Formula; Space group; System; Functional; Calculated band gap [eV]
SrLaNbO5 (strontium lanthanum niobium oxide); Pna2_1; ISPIN = 1; r²SCAN; 3.90
BaCeN2; P63/mmc; -; HSE; 1.43